Formula & Symmetry & Method & Remark & ΔE$_{mix}$ vs. P63/mmc Ti and P63/mmc Ag [meV atom⁻¹] \\
\hline
TiAg3 & P63/mmc & PBEsol+SOC & doubtful: it includes the strain energy of another functional's geometry & 99.86 \\